Within LDA, L11 CuNi is found to have a volume of 10.5 Å³ per atom.